Ge2 Pd1 Y1 Zn1 (I-4m2), aluminum at the germanium position, 1 of 10 replaced
functional: r²SCAN
average DOS within approximately ±0.4 eV of the Fermi level: 0.219 states/eV per atom

B2 Ge1 La3 Rh9 (P-3m1)
functional: mBEEF
average DOS within approximately ±0.4 eV of the Fermi level: 0.543 states/eV per atom

B2 PdCu (Pm-3m), Pt substituting for Cu, 12.5% Pt
functional: r2SCAN+SOC
average DOS within approximately ±0.4 eV of the Fermi level: 0.723 states/eV per atom

ordered Sn0.25Si0.75 (P3m1), neutral silicon vacancy (site 5 of 9), 48-atom simulation cell
functional: HISS
average DOS within approximately ±0.4 eV of the Fermi level: 0.099 states/eV per atom

La3In4Ge (I4/mcm)
functional: optPBE-vdW
average DOS within approximately ±0.4 eV of the Fermi level: 0.685 states/eV per atom

Au1 Cu4 Ga3 Y2 (P-4m2)
functional: PBEsol
average DOS within approximately ±0.4 eV of the Fermi level: 0.532 states/eV per atom

Ir4 Nb5 Zn1 (P4/mmm), neutral iridium vacancy (site 2 of 2), 40-atom simulation cell
functional: BEEF-vdW
average DOS within approximately ±0.4 eV of the Fermi level: 0.838 states/eV per atom

Fe4 Sc1 Ta1 (F-43m), zirconium at the tantalum position, 1 of 4 replaced
functional: HISS
average DOS within approximately ±0.4 eV of the Fermi level: 0.273 states/eV per atom
spin polarisation of the electronic states near the Fermi level: 56.41 %
net spin magnetisation per cell: 31 μ_B
maximum local spin moment: 3.003 μ_B

Hf1 N7 Ti4 Zr2 (R3m), boron at the nitrogen position (site 7 of 7), 4.76% B-doped
functional: HSEsol
average DOS within approximately ±0.4 eV of the Fermi level: 0.280 states/eV per atom

Hf3 Mg1 Pd4 (P4/mmm)
functional: r2SCAN+rVV10
average DOS within approximately ±0.4 eV of the Fermi level: 0.742 states/eV per atom

FeCo5 (P-62m), Ru substituting for Fe, 1 in 6
functional: PBEsol
average DOS within approximately ±0.4 eV of the Fermi level: 1.297 states/eV per atom
spin polarisation of the electronic states near the Fermi level: -20.05 %
maximum local spin moment: 2.484 μ_B

C1 Hf3 N6 Ti4 (R3m), tin at the titanium position (site 3 of 4), 8.33% Sn-doped
functional: HSE06
average DOS within approximately ±0.4 eV of the Fermi level: 0.244 states/eV per atom

MgWRh2 (P4/mmm)
functional: r2SCAN+SOC
average DOS within approximately ±0.4 eV of the Fermi level: 0.570 states/eV per atom

IrRh2Al3 (P4/mmm), neutral Ir-on-Al antisite (next to 8 Rh), 24-atom cell
functional: HSE06
average DOS within approximately ±0.4 eV of the Fermi level: 0.287 states/eV per atom

Al1 Ge5 Ru4 (Amm2)
functional: LDA
average DOS within approximately ±0.4 eV of the Fermi level: 0.725 states/eV per atom
maximum local spin moment: 0.000 μ_B

Mg1 Sc2 Sn1 (P4/mmm)
functional: HSE06
average DOS within approximately ±0.4 eV of the Fermi level: 0.738 states/eV per atom

Ti3VAl2C2 (P-3m1)
functional: LDA
average DOS within approximately ±0.4 eV of the Fermi level: 0.465 states/eV per atom

Al6 Au3 Co1 (P3m1), neutral gold vacancy (next to 8 Al and 3 Au), 40-atom simulation cell
functional: OFR2
average DOS within approximately ±0.4 eV of the Fermi level: 0.244 states/eV per atom

Al1 Pd6 Sn2 (P-62m), zinc at the tin position, 16.7% Zn-doped
functional: PBEsol
average DOS within approximately ±0.4 eV of the Fermi level: 0.411 states/eV per atom

Al (I4/mmm), Pb substituting for Al, 1 in 36
functional: r²SCAN
average DOS within approximately ±0.4 eV of the Fermi level: 0.362 states/eV per atom

Pt2 Te3 (R-3m)
functional: mBEEF
average DOS within approximately ±0.4 eV of the Fermi level: 0.304 states/eV per atom

Hf1 Mn8 Nb11 Ru4 (I4/mmm)
functional: r²SCAN
average DOS within approximately ±0.4 eV of the Fermi level: 0.538 states/eV per atom

HfTi4Te10 (P-3m1)
functional: optPBE-vdW
average DOS within approximately ±0.4 eV of the Fermi level: 0.516 states/eV per atom

C3 Ge1 Si4 (Pmn2_1), neutral silicon vacancy (next to 3 C), 32-atom simulation cell
functional: HSE12s
average DOS within approximately ±0.4 eV of the Fermi level: 0.099 states/eV per atom

Si1 Ti1 Zr1 (P31m)
functional: r2SCAN-L
average DOS within approximately ±0.4 eV of the Fermi level: 0.754 states/eV per atom

Cu9 In2 Zr1 (R-3m)
functional: r²SCAN
average DOS within approximately ±0.4 eV of the Fermi level: 0.433 states/eV per atom

Ga3AlP2Sb2 (P3m1), neutral Sb vacancy (next to 3 Al and 1 Ga), 32-atom cell
functional: r²SCAN
average DOS within approximately ±0.4 eV of the Fermi level: 0.122 states/eV per atom

Co2 W1 (Fd-3m)
functional: HISS
average DOS within approximately ±0.4 eV of the Fermi level: 0.337 states/eV per atom
spin polarisation of the electronic states near the Fermi level: 23.18 %
maximum local spin moment: 2.112 μ_B

Li2 O3 Re1 (R-3c), neutral native lithium interstitial, 48-atom simulation cell
functional: r2SCAN+D3(BJ)
remark: doubtful
average DOS within approximately ±0.4 eV of the Fermi level: 0.137 states/eV per atom
spin polarisation of the electronic states near the Fermi level: -60.49 %
net spin magnetisation per cell: 17 μ_B
maximum local spin moment: 1.681 μ_B

Ag4 Ge2 Sr1 (P2/m)
functional: OFR2
average DOS within approximately ±0.4 eV of the Fermi level: 0.332 states/eV per atom

Ag3 Pt1 (I4/mmm), copper at the silver position (site 1 of 2), 1 of 24 replaced
functional: PBEsol
average DOS within approximately ±0.4 eV of the Fermi level: 0.297 states/eV per atom

La1 Pt1 Sn1 (P31m), neutral platinum vacancy (next to 3 La and 6 Sn), 27-atom simulation cell
functional: PBEsol
average DOS within approximately ±0.4 eV of the Fermi level: 0.455 states/eV per atom